Relaxed structures from a DFT study of Nb on Al's site in InAl3P4 (P-43m)

They can include metastable forms and reference structures, such as a clean host or a free molecule. Learned potentials proposed many of the starting structures, and made any amorphous part.

A periodic cell (Al35In12NbP48, charge +1, atomic moments summing to 0.7 μB), relaxed in r2SCAN:
96
Lattice="5.5794 11.1589 5.5794 5.5794 5.5794 -11.1589 -5.5794 11.1589 -5.5794" pbc="T T T"
P 4.111 12.606 -12.603
P 1.453 15.282 -12.611
Al 2.791 13.952 -11.148
In 0.023 16.748 -11.15
Al 2.833 19.513 -11.122
P 4.06 9.714 -9.705
P 1.441 12.632 -9.705
P -1.463 15.301 -9.721
P 4.13 15.29 -9.708
P 1.46 18.205 -9.692
P 4.141 20.872 -9.697
P 7.044 23.782 -9.691
Nb 5.584 8.362 -8.365
Al -2.789 11.168 -8.372
Al -0.001 13.975 -8.378
Al 5.581 13.96 -8.37
Al 2.798 16.737 -8.366
Al 5.58 19.526 -8.368
Al 2.788 22.309 -8.368
Al 8.363 22.307 -8.366
Al 5.577 25.104 -8.367
Al 2.747 11.196 -8.347
P -1.448 12.628 -7.054
P 4.038 7.026 -7.032
P 1.438 9.713 -7.031
P 7.106 9.72 -7.026
P 4.116 12.63 -7.045
P 1.453 15.295 -7.038
P 7.033 15.288 -7.032
P 4.113 18.208 -7.041
P 1.452 20.867 -7.032
P 7.016 20.869 -7.035
P 4.107 23.785 -7.044
Al -2.789 8.372 -5.57
In -0.003 11.181 -5.573
In 5.548 11.175 -5.578
Al 8.365 13.948 -5.587
Al -2.747 13.985 -5.614
Al 2.784 13.96 -5.58
In 5.563 16.742 -5.59
In 11.129 16.749 -5.584
In 0.015 16.765 -5.583
Al 2.788 19.536 -5.577
Al 8.326 19.512 -5.608
In 5.563 22.332 -5.581
Al 2.744 8.395 -5.543
P 1.439 7.03 -4.114
P -1.438 9.695 -4.124
P 4.125 9.703 -4.124
P -4.039 12.606 -4.13
P 1.466 12.62 -4.122
P 7.038 12.606 -4.132
P -1.432 15.296 -4.13
P 4.122 15.285 -4.129
P 9.702 15.281 -4.125
P 1.466 18.207 -4.114
P 7.016 18.196 -4.125
P 4.121 20.872 -4.125
Al -0.001 2.796 -2.797
Al 2.79 5.588 -2.792
Al 0.002 8.365 -2.775
Al 5.58 8.376 -2.782
Al -2.743 11.124 -2.761
Al 2.784 11.155 -2.785
Al 5.565 13.94 -2.799
Al 0.016 13.954 -2.79
Al 2.789 16.736 -2.789
Al 8.318 16.699 -2.815
Al -2.739 16.776 -2.81
Al 0.017 19.549 -2.786
Al 5.565 19.534 -2.789
P 1.451 4.131 -1.458
P 4.119 7.043 -1.462
P 1.458 9.698 -1.45
P -1.441 12.622 -1.454
P 4.114 12.615 -1.463
P 1.458 15.287 -1.452
P 7.008 15.272 -1.454
P -1.436 18.218 -1.454
P 4.11 18.204 -1.46
P 1.463 20.889 -1.434
In 0.028 5.599 0.001
Al 2.803 8.379 0.003
In 0.016 11.164 0.006
In 5.578 11.17 -0.003
Al 2.79 13.949 -0.002
Al 8.358 13.951 -0.004
In 0.013 16.75 0.002
In 5.56 16.745 -0.004
P 1.466 7.048 1.464
P 4.134 9.712 1.46
P 1.463 12.623 1.462
P 7.035 12.622 1.46
P 4.119 15.284 1.456
Al 2.786 11.155 2.786
P 4.115 12.629 4.114

A periodic cell (Al17In6NbP24, charge +2), relaxed in HSE06:
48
Lattice="-5.5794 -5.5794 5.5794 -5.5794 5.5794 5.5794 -5.5794 0 -11.1589" pbc="T T T"
P -7.059 1.455 -7.034
Al -8.332 -2.74 -5.618
In -11.126 0.024 -5.608
In -5.511 -0.021 -5.559
Al -8.409 2.839 -5.539
P -9.689 -4.118 -4.117
P -7.026 -1.445 -4.135
P -9.71 1.457 -4.122
Nb -11.164 -2.774 -2.784
Al -2.79 -0.015 -2.79
Al -8.317 0.051 -2.831
Al -11.161 2.798 -2.79
Al -5.573 2.786 -2.777
P -7.016 -4.123 -1.46
P -4.119 -1.463 -1.459
P -9.665 -1.449 -1.457
P -12.612 1.461 -1.457
P -9.696 4.108 -1.459
P -7.022 1.454 -1.448
Al -8.318 -2.835 0.039
In -11.194 0.026 0.027
In -5.575 -0.017 -0.012
In -0.069 -0.02 -0.024
Al -8.357 2.78 0.004
P -9.688 1.44 1.447
P -9.697 -4.118 1.466
P -12.607 -1.46 1.462
P -7.03 -1.448 1.454
P -4.145 1.455 1.46
P -7.038 4.119 1.457
Al -2.831 -0.032 2.739
Al -5.59 -2.794 2.777
Al -13.91 -0.031 2.841
Al -8.37 -0.016 2.789
Al -11.139 2.785 2.781
Al -5.603 2.784 2.797
P -7.045 -4.117 4.115
P -4.134 -1.462 4.12
P -9.709 -1.45 4.123
P -7.053 1.44 4.134
P -4.138 4.133 4.134
Al -8.423 -2.835 5.542
In -11.163 -0.016 5.586
Al -8.383 2.779 5.577
P -7.075 -1.447 7.036
P -9.72 1.455 7.028
P -7.044 4.111 7.037
Al -8.424 0.05 8.41

A periodic cell (Al17In6NbP24, charge +1, net moment 1 μB), relaxed in HSE06 with forces of up to 0.17 eV/Å left:
48
Lattice="-5.5794 -5.5794 5.5794 -5.5794 5.5794 5.5794 -5.5794 0 -11.1589" pbc="T T T"
P -7.107 1.448 -7.036
Al -8.331 -2.771 -5.61
In -11.15 -0.015 -5.572
In -5.535 0.004 -5.599
Al -8.405 2.813 -5.553
P -9.638 -4.125 -4.12
P -7.013 -1.443 -4.149
P -9.713 1.451 -4.124
Nb -11.163 -2.784 -2.787
Al -8.319 0.038 -2.824
Al -2.788 -0.017 -2.792
Al -11.154 2.792 -2.796
P -7.012 -4.131 -1.468
P -9.616 -1.458 -1.47
P -4.122 -1.468 -1.46
P -12.6 1.457 -1.468
P -7.011 1.461 -1.466
P -9.689 4.113 -1.467
Al -8.319 -2.82 0.021
In -11.166 -0.013 -0.018
In -5.578 -0.013 -0.01
In -0.036 0.003 0.007
Al -8.356 2.777 -0.008
P -9.686 -4.13 1.449
P -12.593 -1.475 1.446
P -9.695 1.433 1.43
P -7.027 -1.457 1.459
P -4.142 1.45 1.461
P -7.036 4.115 1.451
Al -11.137 -2.798 2.782
Al -5.594 -2.797 2.792
Al -13.904 -0.032 2.803
Al -8.366 -0.008 2.783
Al -2.831 -0.034 2.766
Al -11.141 2.782 2.769
Al -5.6 2.78 2.799
P -7.047 -4.129 4.123
P -9.703 -1.454 4.109
P -4.139 -1.475 4.131
P -7.044 1.433 4.143
P -4.146 4.131 4.136
Al -8.415 -2.82 5.551
In -11.154 -0.014 5.579
Al -8.378 2.78 5.582
P -7.123 -1.456 7.042
P -9.723 1.461 7.037
P -7.041 4.115 7.039
Al -8.416 0.038 8.397

A periodic cell (Al17In6NbP24, net moment 2 μB), relaxed in HSE06 with forces of up to 0.10 eV/Å left:
48
Lattice="-5.5794 -5.5794 5.5794 -5.5794 5.5794 5.5794 -5.5794 0 -11.1589" pbc="T T T"
P -7.105 1.414 -7.001
Al -8.342 -2.792 -5.594
In -5.58 -0.01 -5.579
Al -8.4 2.785 -5.562
P -9.642 -4.162 -4.155
P -7.029 -1.462 -4.114
P -9.719 1.45 -4.114
Nb -11.162 -2.784 -2.786
Al -5.575 -2.791 -2.779
Al -8.338 0.029 -2.794
Al -2.789 -0.003 -2.791
Al -11.161 2.791 -2.79
P -7.032 -4.13 -1.455
P -4.122 -1.454 -1.451
P -12.604 1.453 -1.465
P -7.011 1.473 -1.459
P -9.702 4.124 -1.459
P -9.627 -1.421 -1.424
Al -8.34 -2.794 0.022
In -11.148 0.004 -0.002
In -5.583 -0.005 0
Al -8.368 2.79 -0.008
P -9.695 -4.133 1.447
P -12.6 -1.469 1.438
P -7.037 4.124 1.449
P -1.459 -1.453 1.46
P -7.031 -1.45 1.474
P -9.703 1.466 1.457
P -4.129 1.45 1.455
Al -11.146 -2.79 2.77
Al -5.597 -2.79 2.807
Al -13.92 -0.025 2.786
Al -8.371 0.009 2.79
Al -2.823 -0.027 2.793
Al -5.586 2.788 2.78
P -7.047 -4.131 4.133
P -9.711 -1.452 4.104
P -4.142 -1.473 4.142
P -7.041 1.468 4.123
P -4.131 4.115 4.115
Al -8.4 -2.792 5.56
In -11.155 -0.004 5.577
In -5.592 0.004 5.577
Al -8.374 2.792 5.588
In -5.58 5.57 5.576
P -7.112 -1.419 7.004
P -9.728 1.473 7.04
Al -8.402 0.029 8.373

A periodic cell (Al17In6NbP24, charge -1, net moment 3 μB), relaxed in HSE06:
48
Lattice="-5.5794 -5.5794 5.5794 -5.5794 5.5794 5.5794 -5.5794 0 -11.1589" pbc="T T T"
P -7.042 -1.441 -9.687
P -9.721 -1.486 -6.995
P -7.154 1.417 -7.005
Al -8.326 -2.808 -5.576
In -5.596 0.016 -5.613
Al -8.419 2.775 -5.581
In -11.142 -5.559 -5.546
In -11.185 -0.029 -5.541
P -9.597 -4.155 -4.144
P -7.008 -1.457 -4.122
P -9.717 1.443 -4.105
Nb -11.169 -2.795 -2.785
Al -8.331 0.014 -2.789
Al -2.792 0.001 -2.789
Al -11.158 2.786 -2.791
P -7.017 -4.131 -1.457
P -12.599 1.448 -1.474
P -7.011 1.489 -1.469
P -9.695 4.136 -1.47
P -4.124 -1.451 -1.446
P -9.585 -1.435 -1.438
Al -8.326 -2.783 0.009
In -11.132 -0.032 -0.043
In -5.598 0.002 -0.003
Al -8.375 2.797 -0.013
P -9.686 -4.134 1.432
P -12.597 -1.486 1.418
P -9.713 1.46 1.442
P -7.039 4.132 1.446
P -7.025 -1.448 1.488
P -4.149 1.451 1.458
Al -11.14 -2.788 2.754
Al -5.597 -2.789 2.826
Al -13.899 -0.022 2.765
Al -8.371 0.024 2.786
Al -2.845 -0.022 2.812
Al -11.149 2.79 2.792
Al -5.599 2.789 2.788
P -7.053 -4.133 4.145
P -9.711 -1.448 4.092
P -7.035 1.459 4.137
P -4.158 4.123 4.119
Al -8.413 -2.786 5.572
In -11.141 0.001 5.578
Al -8.365 2.8 5.595
P -7.157 -1.429 7.012
P -9.727 1.486 7.047
Al -8.408 0.016 8.372

A periodic cell (Al17In6NbP24, charge -2, net moment 4 μB), relaxed in HSE06:
48
Lattice="-5.5794 -5.5794 5.5794 -5.5794 5.5794 5.5794 -5.5794 0 -11.1589" pbc="T T T"
P -7.035 -1.438 -9.686
P -9.704 -1.484 -7.017
P -7.16 1.425 -6.969
Al -8.324 -2.813 -5.59
In -11.18 -0.048 -5.555
In -5.596 0.036 -5.61
Al -8.416 2.768 -5.562
In -11.138 -5.547 -5.55
P -9.596 -4.135 -4.178
P -7.013 -1.463 -4.123
P -9.73 1.432 -4.106
Nb -11.166 -2.819 -2.775
Al -5.579 -2.79 -2.785
Al -8.363 -0.013 -2.784
Al -2.79 -0.005 -2.789
Al -11.159 2.77 -2.787
P -12.595 1.433 -1.477
P -7.027 1.48 -1.473
P -9.706 4.142 -1.469
P -7.024 -4.124 -1.445
P -9.596 -1.455 -1.405
P -4.128 -1.449 -1.444
Al -8.344 -2.783 0.025
In -11.13 -0.04 -0.033
In -5.604 0.007 -0.001
Al -8.385 2.801 -0.019
P -12.614 -1.472 1.433
P -4.141 1.459 1.446
P -7.036 4.132 1.439
P -9.693 -4.134 1.453
P -7.019 -1.445 1.499
P -9.71 1.469 1.45
Al -11.159 -2.783 2.753
Al -5.585 -2.786 2.823
Al -13.927 0.01 2.766
Al -8.367 0.03 2.793
Al -2.825 0.003 2.811
Al -5.587 2.798 2.786
P -7.049 -4.134 4.131
P -9.723 -1.445 4.081
P -7.027 1.473 4.132
P -4.144 4.118 4.125
Al -8.401 -2.78 5.555
In -11.137 0.009 5.576
Al -8.356 2.807 5.595
P -7.135 -1.454 6.979
P -9.71 1.482 7.049
Al -8.379 -0.015 8.357

A periodic cell (Al17In6NbP24, charge -4), relaxed in HSE06:
48
Lattice="-5.5794 -5.5794 5.5794 -5.5794 5.5794 5.5794 -5.5794 0 -11.1589" pbc="T T T"
P -7.039 -1.411 -9.667
P -9.702 -1.486 -6.98
P -7.14 1.474 -7.024
Al -8.322 -2.833 -5.564
In -5.623 0.062 -5.626
Al -8.448 2.751 -5.576
In -11.121 -5.509 -5.521
P -9.652 -4.066 -4.098
P -7.006 -1.457 -4.122
P -9.737 1.424 -4.09
Al -5.582 -2.78 -2.78
Al -8.339 0.011 -2.775
Al -2.796 0.009 -2.78
Al -11.174 2.769 -2.784
Nb -11.159 -2.755 -2.727
P -12.616 1.425 -1.479
P -7.028 1.512 -1.457
P -9.717 4.159 -1.48
P -7.009 -4.131 -1.436
P -9.579 -1.454 -1.42
P -4.135 -1.441 -1.442
Al -8.318 -2.783 0.025
In -11.128 -0.042 -0.046
In -5.62 -0.002 0.001
Al -8.399 2.833 -0.017
P -9.692 -4.12 1.448
P -12.639 -1.475 1.418
P -9.719 1.482 1.449
P -7.032 -1.438 1.517
P -4.17 1.46 1.454
P -7.044 4.136 1.458
Al -11.165 -2.765 2.748
Al -5.594 -2.769 2.848
Al -13.93 0.024 2.754
Al -8.377 0.041 2.799
Al -2.847 0.011 2.834
Al -5.596 2.804 2.803
P -9.723 -1.439 4.081
P -4.163 4.128 4.135
P -7.067 -4.117 4.151
P -7.044 1.488 4.15
Al -8.419 -2.766 5.579
In -5.64 -0.063 5.631
In -11.135 -0.005 5.592
Al -8.359 2.84 5.614
P -7.126 -1.496 7.053
P -9.729 1.513 7.051
Al -8.408 -0.006 8.343

A periodic cell (Al17In6NbP24, charge -4, net moment 2 μB), relaxed in HSE06:
48
Lattice="-5.5794 -5.5794 5.5794 -5.5794 5.5794 5.5794 -5.5794 0 -11.1589" pbc="T T T"
P -7.043 -1.414 -9.67
P -9.693 -1.478 -7.004
P -7.19 1.446 -6.942
Al -8.305 -2.806 -5.589
In -5.591 0.067 -5.612
In -11.152 -5.515 -5.53
Al -8.451 2.779 -5.544
P -9.596 -4.099 -4.178
P -7.004 -1.449 -4.123
P -9.748 1.425 -4.088
Al -5.575 -2.78 -2.773
Al -8.363 -0.01 -2.777
Al -2.801 0.006 -2.779
Al -11.171 2.775 -2.781
Nb -11.179 -2.811 -2.745
P -12.593 1.424 -1.475
P -7.046 1.494 -1.459
P -9.716 4.161 -1.473
P -7.018 -4.115 -1.427
P -9.582 -1.45 -1.383
P -4.125 -1.443 -1.428
Al -8.33 -2.776 0.047
In -11.134 -0.046 -0.024
In -5.62 0.013 -0.001
Al -8.404 2.817 -0.013
P -12.643 -1.458 1.441
P -4.162 1.468 1.445
P -7.053 4.142 1.448
P -9.697 -4.112 1.467
P -7.015 -1.433 1.525
P -9.717 1.479 1.457
Al -11.181 -2.772 2.761
Al -5.582 -2.779 2.835
Al -13.935 0.039 2.778
Al -8.375 0.047 2.803
Al -2.839 0.025 2.815
Al -5.604 2.805 2.793
P -7.062 -4.116 4.138
P -9.742 -1.435 4.073
P -7.033 1.481 4.145
P -4.165 4.133 4.139
Al -8.426 -2.772 5.55
In -5.61 -0.054 5.611
In -11.139 0.012 5.591
Al -8.354 2.816 5.61
P -7.15 -1.46 6.977
P -9.713 1.487 7.056
Al -8.385 -0.017 8.362

A periodic cell (Al17In6NbP24, charge -3, net moment 3 μB), relaxed in HSE06:
48
Lattice="-5.5794 -5.5794 5.5794 -5.5794 5.5794 5.5794 -5.5794 0 -11.1589" pbc="T T T"
P -7.042 -1.433 -9.689
P -9.709 -1.487 -7.015
P -7.177 1.428 -6.96
Al -8.315 -2.804 -5.594
In -5.588 0.039 -5.62
Al -8.43 2.782 -5.564
In -11.134 -5.525 -5.529
In -11.179 -0.055 -5.539
P -9.578 -4.115 -4.166
P -7.003 -1.463 -4.127
P -9.73 1.433 -4.104
Nb -11.184 -2.835 -2.772
Al -8.36 -0.023 -2.791
Al -2.792 0.003 -2.795
Al -11.164 2.774 -2.794
P -12.586 1.432 -1.474
P -7.03 1.48 -1.478
P -9.704 4.137 -1.473
P -7.021 -4.123 -1.45
P -9.59 -1.475 -1.426
P -4.121 -1.446 -1.441
Al -8.331 -2.78 0.025
In -11.124 -0.067 -0.047
In -5.606 0.014 -0.003
Al -8.379 2.803 -0.016
P -9.691 -4.125 1.447
P -12.617 -1.478 1.431
P -9.718 1.467 1.437
P -4.144 1.457 1.449
P -7.032 4.137 1.439
P -7.018 -1.44 1.503
Al -11.157 -2.781 2.759
Al -5.589 -2.795 2.821
Al -13.924 0.003 2.767
Al -8.371 0.045 2.787
Al -2.827 0.004 2.813
Al -11.148 2.792 2.797
Al -5.594 2.787 2.787
P -7.051 -4.136 4.135
P -9.72 -1.442 4.078
P -7.024 1.463 4.138
P -4.159 4.128 4.126
Al -8.407 -2.791 5.554
In -11.133 0.018 5.574
Al -8.356 2.793 5.596
P -7.148 -1.458 6.985
P -9.71 1.48 7.055
Al -8.374 -0.011 8.366

A periodic cell (Al17In6NbP24, charge +2), relaxed in DD-RSH-CAM:
48
Lattice="-5.5794 -5.5794 5.5794 -5.5794 5.5794 5.5794 -5.5794 0 -11.1589" pbc="T T T"
P -7.061 1.46 -7.038
Al -8.332 -2.739 -5.619
In -11.127 0.022 -5.607
In -5.512 -0.019 -5.561
Al -8.409 2.84 -5.538
P -9.687 -4.113 -4.113
P -7.028 -1.446 -4.133
P -9.709 1.459 -4.12
Nb -11.164 -2.773 -2.784
Al -2.79 -0.015 -2.79
Al -8.317 0.051 -2.831
Al -11.161 2.798 -2.79
Al -5.573 2.786 -2.777
P -7.018 -4.12 -1.462
P -9.662 -1.453 -1.461
P -4.117 -1.466 -1.462
P -12.614 1.463 -1.459
P -9.693 4.105 -1.461
P -7.024 1.457 -1.449
Al -8.318 -2.836 0.04
In -11.193 0.024 0.025
In -5.575 -0.018 -0.012
In -0.068 -0.018 -0.022
Al -8.357 2.78 0.004
P -9.686 1.442 1.449
P -9.695 -4.116 1.469
P -12.609 -1.462 1.464
P -7.032 -1.45 1.456
P -4.143 1.458 1.462
P -7.041 4.116 1.459
Al -2.831 -0.032 2.738
Al -5.59 -2.794 2.777
Al -13.91 -0.031 2.842
Al -8.37 -0.016 2.789
Al -11.139 2.785 2.78
Al -5.604 2.784 2.798
P -7.047 -4.115 4.112
P -9.707 -1.453 4.121
P -4.132 -1.464 4.117
P -7.055 1.441 4.132
P -4.136 4.131 4.132
Al -8.423 -2.835 5.542
In -11.163 -0.016 5.586
Al -8.383 2.779 5.577
P -7.079 -1.451 7.041
P -9.718 1.457 7.03
P -7.046 4.108 7.039
Al -8.424 0.05 8.411

A periodic cell (Al17In6NbP24, charge +1, net moment 1 μB), relaxed in DD-RSH-CAM with forces of up to 0.17 eV/Å left:
48
Lattice="-5.5794 -5.5794 5.5794 -5.5794 5.5794 5.5794 -5.5794 0 -11.1589" pbc="T T T"
P -7.112 1.453 -7.041
Al -8.331 -2.77 -5.611
In -11.152 -0.018 -5.57
In -5.537 0.006 -5.601
Al -8.405 2.814 -5.553
P -9.634 -4.12 -4.115
P -7.015 -1.444 -4.148
P -9.711 1.453 -4.122
Nb -11.164 -2.784 -2.787
Al -8.319 0.038 -2.825
Al -2.788 -0.018 -2.792
Al -11.155 2.792 -2.796
P -7.015 -4.128 -1.47
P -9.611 -1.462 -1.475
P -4.119 -1.471 -1.463
P -12.602 1.459 -1.469
P -7.013 1.463 -1.467
P -9.687 4.11 -1.469
Al -8.319 -2.82 0.021
In -11.165 -0.015 -0.02
In -5.577 -0.014 -0.01
In -0.034 0.005 0.009
Al -8.357 2.777 -0.008
P -12.594 -1.476 1.448
P -9.694 1.435 1.432
P -9.684 -4.128 1.451
P -7.029 -1.458 1.462
P -4.14 1.452 1.463
P -7.038 4.113 1.454
Al -11.137 -2.798 2.782
Al -5.595 -2.797 2.792
Al -13.904 -0.033 2.804
Al -8.366 -0.008 2.783
Al -2.831 -0.035 2.766
Al -11.141 2.782 2.769
Al -5.601 2.78 2.799
P -7.049 -4.127 4.121
P -9.701 -1.457 4.106
P -4.136 -1.478 4.128
P -7.046 1.434 4.142
P -4.144 4.129 4.133
Al -8.415 -2.82 5.55
In -11.154 -0.015 5.578
Al -8.377 2.78 5.583
P -7.127 -1.46 7.047
P -9.721 1.463 7.039
P -7.043 4.114 7.041
Al -8.417 0.039 8.398

A periodic cell (Al17In6NbP24, net moment 2 μB), relaxed in DD-RSH-CAM:
48
Lattice="-5.5794 -5.5794 5.5794 -5.5794 5.5794 5.5794 -5.5794 0 -11.1589" pbc="T T T"
P -7.109 1.416 -7.003
Al -8.34 -2.792 -5.595
In -5.58 -0.009 -5.58
Al -8.401 2.785 -5.561
P -9.637 -4.161 -4.153
P -7.031 -1.463 -4.112
P -9.718 1.452 -4.111
Nb -11.162 -2.784 -2.786
Al -5.576 -2.791 -2.779
Al -8.337 0.03 -2.793
Al -2.789 -0.003 -2.791
Al -11.161 2.791 -2.79
P -7.034 -4.128 -1.456
P -4.119 -1.457 -1.454
P -12.605 1.455 -1.468
P -7.013 1.475 -1.46
P -9.7 4.122 -1.462
P -9.622 -1.423 -1.426
Al -8.339 -2.794 0.022
In -11.148 0.004 -0.003
In -5.584 -0.006 0
Al -8.368 2.79 -0.008
P -9.693 -4.131 1.449
P -12.602 -1.472 1.439
P -7.033 -1.451 1.477
P -1.461 -1.455 1.462
P -9.701 1.468 1.459
P -4.127 1.452 1.456
P -7.039 4.122 1.451
Al -11.146 -2.79 2.77
Al -5.598 -2.79 2.808
Al -13.919 -0.026 2.786
Al -8.371 0.01 2.79
Al -2.825 -0.028 2.794
Al -5.586 2.788 2.78
P -7.049 -4.129 4.132
P -9.709 -1.454 4.101
P -4.14 -1.476 4.14
P -7.043 1.469 4.121
P -4.129 4.113 4.113
Al -8.402 -2.791 5.559
In -11.155 -0.005 5.577
In -5.592 0.003 5.577
Al -8.373 2.792 5.588
In -5.58 5.571 5.577
P -7.116 -1.42 7.005
P -9.727 1.476 7.042
Al -8.403 0.029 8.373

A periodic cell (Al17In6NbP24, charge -1, net moment 3 μB), relaxed in DD-RSH-CAM:
48
Lattice="-5.5794 -5.5794 5.5794 -5.5794 5.5794 5.5794 -5.5794 0 -11.1589" pbc="T T T"
P -7.045 -1.442 -9.684
P -9.718 -1.49 -6.997
P -7.158 1.419 -7.007
Al -8.324 -2.809 -5.576
In -5.595 0.017 -5.615
Al -8.421 2.775 -5.58
In -11.143 -5.558 -5.545
In -11.183 -0.031 -5.54
P -9.593 -4.153 -4.142
P -7.009 -1.458 -4.121
P -9.715 1.445 -4.102
Nb -11.169 -2.795 -2.784
Al -8.329 0.014 -2.789
Al -2.792 0.002 -2.789
Al -11.158 2.786 -2.791
P -7.018 -4.129 -1.459
P -12.601 1.449 -1.477
P -7.013 1.492 -1.47
P -9.692 4.134 -1.473
P -4.121 -1.454 -1.449
P -9.581 -1.437 -1.439
Al -8.324 -2.782 0.01
In -11.134 -0.033 -0.044
In -5.598 0.001 -0.003
Al -8.375 2.798 -0.012
P -9.684 -4.131 1.433
P -12.599 -1.489 1.419
P -9.712 1.462 1.442
P -7.041 4.131 1.448
P -7.026 -1.449 1.491
P -4.147 1.452 1.46
Al -11.141 -2.788 2.753
Al -5.597 -2.79 2.826
Al -13.897 -0.023 2.765
Al -8.371 0.025 2.787
Al -2.847 -0.023 2.812
Al -11.149 2.79 2.792
Al -5.599 2.789 2.789
P -7.055 -4.131 4.143
P -9.709 -1.45 4.088
P -7.035 1.46 4.137
P -4.156 4.121 4.118
Al -8.415 -2.785 5.571
In -11.14 0 5.578
Al -8.364 2.801 5.595
P -7.16 -1.431 7.014
P -9.726 1.489 7.048
Al -8.409 0.017 8.371

A periodic cell (Al17In6NbP24, charge -2, net moment 4 μB), relaxed in DD-RSH-CAM:
48
Lattice="-5.5794 -5.5794 5.5794 -5.5794 5.5794 5.5794 -5.5794 0 -11.1589" pbc="T T T"
P -7.037 -1.44 -9.682
P -9.702 -1.488 -7.018
P -7.166 1.427 -6.974
Al -8.321 -2.812 -5.591
In -11.179 -0.047 -5.554
In -5.593 0.038 -5.612
Al -8.418 2.768 -5.562
In -11.141 -5.545 -5.548
P -9.59 -4.134 -4.175
P -7.013 -1.462 -4.123
P -9.727 1.433 -4.104
Nb -11.166 -2.824 -2.774
Al -5.578 -2.79 -2.787
Al -8.36 -0.012 -2.783
Al -2.791 -0.005 -2.789
Al -11.159 2.768 -2.787
P -12.598 1.434 -1.48
P -7.029 1.483 -1.473
P -9.704 4.139 -1.473
P -7.025 -4.122 -1.447
P -9.594 -1.457 -1.41
P -4.125 -1.452 -1.448
Al -8.343 -2.783 0.025
In -11.131 -0.038 -0.034
In -5.603 0.006 -0.002
Al -8.386 2.801 -0.018
P -12.615 -1.474 1.433
P -4.141 1.462 1.449
P -7.039 4.13 1.442
P -9.691 -4.131 1.455
P -7.023 -1.445 1.5
P -9.709 1.469 1.451
Al -11.16 -2.782 2.755
Al -5.586 -2.785 2.821
Al -13.924 0.008 2.768
Al -8.367 0.03 2.793
Al -2.829 0 2.809
Al -5.588 2.798 2.787
P -7.051 -4.131 4.129
P -9.72 -1.447 4.079
P -7.027 1.473 4.132
P -4.144 4.117 4.125
Al -8.401 -2.78 5.555
In -11.137 0.008 5.577
Al -8.355 2.808 5.595
P -7.137 -1.456 6.985
P -9.709 1.484 7.049
Al -8.382 -0.014 8.357

A periodic cell (Al17In6NbP24, charge -4), relaxed in DD-RSH-CAM:
48
Lattice="-5.5794 -5.5794 5.5794 -5.5794 5.5794 5.5794 -5.5794 0 -11.1589" pbc="T T T"
P -7.04 -1.412 -9.664
P -9.698 -1.489 -6.982
P -7.143 1.479 -7.028
Al -8.32 -2.835 -5.566
In -5.621 0.066 -5.628
Al -8.45 2.748 -5.573
In -11.124 -5.505 -5.518
P -9.646 -4.065 -4.095
P -7.006 -1.457 -4.124
P -9.737 1.423 -4.086
Al -5.582 -2.779 -2.781
Al -8.337 0.011 -2.773
Al -2.797 0.008 -2.78
Al -11.175 2.767 -2.784
Nb -11.16 -2.755 -2.733
P -12.616 1.424 -1.48
P -7.03 1.516 -1.458
P -9.716 4.157 -1.483
P -7.009 -4.128 -1.436
P -9.579 -1.459 -1.424
P -4.133 -1.444 -1.445
Al -8.318 -2.781 0.026
In -11.128 -0.045 -0.044
In -5.621 -0.004 0
Al -8.399 2.836 -0.018
P -9.689 -4.117 1.45
P -12.642 -1.478 1.42
P -9.717 1.483 1.448
P -7.033 -1.439 1.52
P -4.17 1.462 1.455
P -7.046 4.133 1.462
Al -11.165 -2.765 2.748
Al -5.594 -2.768 2.848
Al -13.927 0.023 2.756
Al -8.376 0.041 2.799
Al -2.848 0.011 2.833
Al -5.596 2.805 2.805
P -7.07 -4.115 4.149
P -9.72 -1.441 4.077
P -4.162 4.128 4.138
P -7.045 1.488 4.151
Al -8.422 -2.767 5.577
In -5.639 -0.065 5.631
In -11.134 -0.007 5.593
Al -8.359 2.841 5.614
P -7.132 -1.497 7.055
P -9.728 1.516 7.053
Al -8.412 -0.004 8.344

A periodic cell (Al17In6NbP24, charge -4, net moment 2 μB), relaxed in DD-RSH-CAM:
48
Lattice="-5.5794 -5.5794 5.5794 -5.5794 5.5794 5.5794 -5.5794 0 -11.1589" pbc="T T T"
P -7.045 -1.417 -9.666
P -9.693 -1.481 -7.005
P -7.197 1.449 -6.946
Al -8.302 -2.805 -5.59
In -5.587 0.071 -5.616
In -11.156 -5.512 -5.527
In -11.19 -0.054 -5.546
Al -8.454 2.78 -5.543
P -9.589 -4.097 -4.175
P -7.003 -1.447 -4.124
P -9.745 1.427 -4.086
Al -5.575 -2.78 -2.775
Al -8.36 -0.009 -2.779
Al -2.801 0.006 -2.778
Al -11.171 2.773 -2.781
Nb -11.18 -2.817 -2.746
P -12.596 1.426 -1.476
P -7.048 1.497 -1.461
P -9.713 4.157 -1.476
P -7.02 -4.111 -1.429
P -9.581 -1.454 -1.391
P -4.123 -1.446 -1.431
Al -8.33 -2.775 0.046
In -11.133 -0.045 -0.025
In -5.619 0.012 -0.002
Al -8.404 2.817 -0.013
P -12.644 -1.461 1.442
P -4.161 1.471 1.448
P -9.694 -4.109 1.469
P -7.017 -1.435 1.525
P -9.714 1.479 1.459
P -7.056 4.14 1.451
Al -11.18 -2.771 2.762
Al -5.583 -2.778 2.835
Al -13.932 0.037 2.779
Al -8.374 0.046 2.803
Al -2.843 0.023 2.814
Al -5.604 2.807 2.794
P -7.065 -4.113 4.135
P -9.739 -1.437 4.073
P -7.035 1.482 4.144
P -4.165 4.133 4.14
Al -8.427 -2.772 5.551
In -11.139 0.012 5.591
Al -8.353 2.816 5.611
P -7.153 -1.463 6.984
P -9.711 1.49 7.058
Al -8.389 -0.015 8.364
